Computed values

Ga3AsSb2 [P3m1] (at 6 GPa) was studied in GAM, where its density of states within about 0.2 eV of the Fermi level equals 0.026 states/eV per atom.

Within DFT (r2SCAN), In2Al2PAsSb2 [Cm, #8] (-1% [100] uniaxial strain) is found to have an energy relative to the unstrained cell of 0.872 meV/atom and a uniaxial stress, positive in tension of -0.997 GPa.

titanium palladium germanide (TiPdGe) [P-6m2, #187] was studied in DFT-PBEsol (remark: without LO-TO splitting), where its top optical phonon equals 256 cm⁻¹.

intermetallic Hf3Nb5Ru4 [I4/mmm, #139] (+2% [001] uniaxial strain) was studied in v2-sregTM, where its density of states within about 0.4 eV of the Fermi level equals 0.755 states/eV per atom.

Within TM, CrHfWN3 [P3m1] is found to have a volume of 10.0 Å³ per atom.

Within rVV10, tin molybdenum sulfide (SnMoS4) [Cm, #8] is found to have a bulk modulus of 36 GPa.

Within revTPSS, In2Ga2TeS3Se2 [P1, #1] is found to have a computed band gap of 1.30 eV.

Lu2NBi [P4/nmm, #129] was studied in MACE-MPA-0 (machine-learned potential), where its lowest optical phonon at the zone centre (negative if imaginary) equals 43.49 cm⁻¹.

Within PET-OMat-S (machine-learned potential), In3PSb2 [Imm2] is found to have a bulk modulus of 43 GPa.

GeV2C2Sn [P3m1, #156] was studied in hybrid DFT (HSE06), where its computed band gap equals 0.00 eV.

Ba2TiSnO6 [Fm-3m] was studied in vdW-DF2, where its volume equals 14.8 Å³ per atom.

Within DFT-PBEsol, Ca3Zn3BiAs2H3 [R3] is found to have an energy of formation of -0.59 eV per atom.

intermetallic MoFe5 [C2/m, #12] was studied in PET-OMat-S (machine-learned potential), where its bulk modulus equals 172 GPa.

Within DFT (r2SCAN), titanium nickel phosphide (TiNi2P2) [I4/mmm, #139] (at the lattice parameters of ScNi2P2) is found to have a resistivity times mean free path, ρλ (along c) of 27.50 10⁻¹⁶ Ω m².

Within r²SCAN+D3(BJ), barium gallium hydride (BaGa2H6) [R3m, #160] is found to have a lowest optical phonon at the zone centre (negative if imaginary) of -305.7 cm⁻¹.

barium nickel oxide (BaNi4O8) [R-3m, #166] was studied in hybrid DFT (HSE06) (remark: doubtful: it includes the strain energy of another functional's geometry), where its energy of formation equals -1.25 eV per atom.

Within DFT-PBEsol, rubidium palladium oxide (Rb2PdO2) [Immm, #71] is found to have a mean electronic relative permittivity of 4.639 and a long-wavelength refractive index (mean over directions) of 2.154.

strontium calcium silver antimonide (SrCaAgSb) [F-43m, #216] was studied in MACE-MPA-0 (machine-learned potential), where its volume equals 29.6 Å³ per atom.

Within DFT (LDA), 2H-tin(IV) sulfide [P-3m1, #164] ((10-10) plane strained biaxially by +1.6%) is found to have a lowest optical phonon at the zone centre (negative if imaginary) of 192.8 cm⁻¹.

Within r²SCAN+D3(BJ), PtSnTe3S [P3m1] (+0.5% uniaxial strain along [11-20]) is found to have a density of states within about 0.2 eV of the Fermi level of 0.346 states/eV per atom, an energy relative to the unstrained cell of 0.101 meV/atom and a uniaxial stress, positive in tension of 0.304 GPa.

Within DFT-PBEsol, indium carbide (In3C2) [R-3m, #166] is found to have a computed band gap of 0.00 eV.

Within hybrid DFT (HSE06), rubidium gold hydride (Rb2AuH5) [I4mm, #107] ((001) plane strained biaxially by +3.6%) is found to have a volume of 21.1 Å³ per atom.

Within LDA (VWN), MgLaIrGe2 [I-4m2] is found to have a density of states within about 0.2 eV of the Fermi level of 0.494 states/eV per atom.

Within PET-OMat-S (machine-learned potential), HgAg2SiSe3Te [Cm, #8] ((001) plane strained biaxially by +1.5%) is found to have a lowest optical phonon at the zone centre (negative if imaginary) of 18.84 cm⁻¹.

zinc-blende SiGe (+1.5% [110] uniaxial strain) was studied in HLE17, where its computed smallest direct gap equals 1.417 eV.

Within DFT-PBEsol, lead zinc tin selenide (Pb2ZnSnSe4) [P2/m, #10] is found to have an energy of formation of -0.43 eV per atom.

copper niobium fluoride (CuNbF6) [Fm-3m, #225] was studied in DFT (LDA) (remark: doubtful), where its hole mass (harmonic mean over directions) equals 2.230 m_e.

Within hybrid DFT (HSE06), rubidium tin hydride (RbSnH) [Ama2, #40] is found to have a computed band gap of 1.03 eV.

sodium lithium potassium sulfide (NaLiK2S2) [C2, #5] was studied in DFT-PBEsol, where its mean electron mass equals 0.31 electron masses.

Within PET-OMat-S (machine-learned potential), Be2CdZn3Se6 [P3m1] is found to have a volume of 22.4 Å³ per atom.

magnesium titanium nitride (MgTi3N) [Pm-3m, #221] was studied in vdW-DF, where its energy of formation equals -0.79 eV per atom.

intermetallic MnIrRhSn [Pmmm, #47] (at the lattice parameters of MnCoIrSn) was studied in DFT (r2SCAN) (remark: doubtful: it relaxed to a cell whose proportions differ from the given one's by over 8%), where its density of states within about 0.2 eV of the Fermi level equals 0.289 states/eV per atom, its mean Fermi velocity equals 4.109 10⁵ m/s, its spin polarisation near the Fermi level equals 32.11 % and its largest spin moment on one atom equals 4.054 μB.